Crystal & Symmetry & System & Theory & Remark & Result \\
\hline
HfO2(-111) (monoclinic, chlorinated surface, 9.2 Cl/nm²) & - & reaction Hf(CH3CN)* + 4 Cl* → Hf vacancy + HfCl4(CH3CN)(g) at a top Hf atom (originally bonded to 4 O and 3 Cl), 1.31 nm^2 surface supercell & RPBE//r2SCAN+rVV10 & not checked against measurements; includes the strain of a crowded layer; may include a rearrangement of the surface & desorption energy of the etch product 0.06 eV \\
2H-WS2 (P63/mmc) with P on 1.56% of the S sites (5.7×10²⁰ cm⁻³) & - & bulk layered crystal, periodic array of neutral dopants, at the undoped r2SCAN+rVV10 lattice, no spin-orbit coupling & TASK on r2SCAN+rVV10 geometries & not checked against measurements & dopant scattering potential for holes (rms matrix element times cell volume, between states 0.57 Å⁻¹ apart and 0.52 eV from the band edge) 120 eV Å³ \\
HCO* → CH* + O* on Mo(110) & - & - & harmonic transition-state theory on r2SCAN+rVV10//rev-vdW-DF2 & the same calculation in rev-vdW-DF2 missed its lab check on barriers & log10 of the forward rate constant in s⁻¹ (200 °C) 10.4; log10 of the forward rate constant in s⁻¹ (300 °C) 10.9; log10 of the forward rate constant in s⁻¹ (400 °C) 11.3; log10 of the backward rate constant in s⁻¹ (300 °C, per site at unit coverages) -7.1 \\
α-cristobalite SiO2(101) with 4.9 single Si-OH groups per nm² & - & reaction O-Hf(C5H5)(NMe2)2* + H2O → O-Hf(NMe2)2(OH)* + CpH (co-reactant's ligand exchange; following O-H* + HfCp(NMe2)3 → O-Hf(C5H5)(NMe2)2* + HNMe2; the grafted Hf is bonded to one O of the surface), periodic surface cell, 1.63 nm² & ωB97M-V//r2SCAN+rVV10 & not checked against measurements & adsorption energy before reaction (negative if bound) -0.70 eV; reaction energy (from the separated reactants to the separated products) 0.23 eV; reaction energy (from the separated reactants to the separated products, at the best site found) 0.16 eV; reaction energy (from the separated reactants to the adsorbed products, before desorption) -0.27 eV; desorption energy of the gaseous product 0.50 eV \\
A-type lanthanum sesquioxide & - & fluorine dopant on an oxygen site, substitutional site 1a, first coordination shell 6 × La and 6 × O, average site-to-neighbour distance 2.94 Å & HSE & a lower state may be missing; a further charge may be stable; this method missed its lab check & highest stable charge 1 e \\
aqueous [Zn(NH3)4]²⁺ ion & - & singlet with a tetrahedral ligand arrangement & ωB97M-V/SMD//B3LYP-D4 with no outer waters & - & HOMO energy -11.890 eV; LUMO energy (may be a diffuse state) 0.657 eV; continuum solvation energy -841.4 kJ/mol; dipole moment (about the center of mass) 0.01 D \\
LuOsB2 & Pnma & r2SCAN-relaxed structure, b < a < c & PBEsol + Boltzmann transport with a constant mean free path & the same calculation in r2SCAN missed its lab check; a component's sign depends on the scattering that is assumed & ordinary weak-field Hall coefficient at 295 K (negative if electron-like) (field along a) -8.65 ×10⁻¹⁰ m³/C; ordinary weak-field Hall coefficient at 295 K (negative if electron-like) (field along b) 3.01 ×10⁻¹⁰ m³/C; ordinary weak-field Hall coefficient at 295 K (negative if electron-like) (field along c) -0.484 ×10⁻¹⁰ m³/C; ordinary weak-field Hall coefficient at 295 K (negative if electron-like) (averaged over directions) -2.04 ×10⁻¹⁰ m³/C \\
gas-phase dissociative ionization e⁻ + LaH(vinyl)2 → La(vinyl)2⁺ + H + 2 e⁻ & - & - & PBE0-D3(BJ)//ωB97X-D3(BJ) & not checked against measurements & thermochemical threshold energy at 0 K 7.64 eV \\
porous methylated silica glass (SiCOH) containing two CH3 groups per three Si (modeled by Si27C18O45H54) & - & one HF molecule, at one supercell's bottleneck, with a closest H–O contact of 2.27 Å and its centre 2.59 Å from the nearest atom of the empty host & PBE0-D3(BJ) on r2SCAN+rVV10 geometries & not checked against measurements; the glass is a bond-switching model; a lower path may be missing & barrier to permeation (highest point of the easiest path through the glass, relative to the free gas) -0.16 eV; barrier to diffusion (highest point of the easiest path through the glass, relative to the lowest site) 0.30 eV \\
amorphous InGaZnO4 generated with a cooling rate of 270 K/ps & - & O atom (of a hydroxyl; neighbours Zn at 1.95 Å (which has 4 O), Zn at 2.11 Å (5 O), In at 2.35 Å (5 O); H at 0.972 Å; 0.97 Å from the defect) at interstitial H (charge -1; as a hydroxyl; nearest metals Zn at 2.4 Å, Zn at 2.5 Å, In at 2.7 Å, In at 2.8 Å and Ga at 3.2 Å) & r2SCAN ΔSCF & a learned potential made the glass; metals trap two of the electrons, and in HSE06 such forms are almost never as stable as charge +1; without the cell's charged background, about 0.2 eV higher per unit of positive charge & core-level O 1s binding-energy shift (relative to its element's mean in the defect-free film) 1.46 eV \\
gas-phase dissociative ionization e⁻ + AlMe(NMe2)2 → Al(NMe2)2 + CH3⁺ + 2 e⁻ & - & - & r2SCAN-D4//ωB97X-D3(BJ) & not checked against measurements & thermochemical threshold energy at 0 K 13.45 eV \\
pristine Pt(111) & - & one impact of a neutral 4 eV Xe atom, 45° off-normal incidence, aimed along a line 1.31 Å from one top-layer Pt atom and 1.61 Å from another, substrate temperature 0 K, at the instant of maximum force on the projectile & r2SCAN molecular dynamics & one trajectory, not a mean & force on the projectile 4.0 eV/Å; distance from the projectile to the nearest Pt atom 2.47 Å; depth of the projectile (below the host's highest atom, negative above it) -1.98 Å; kinetic energy of the projectile 2.07 eV \\